First-principles data

According to PBEsol, normal spinel magnesium orthostannate has an average volume per atom of 11.3 Å3/atom. According to rVV10, In3GaSe3S in #156 (biaxially strained by -1% in the (0001) plane) (remark: doubtful: the gap is so narrow that the bands may be inverted) has a hole effective mass m_h* harmonically averaged over directions of 0.093 m₀.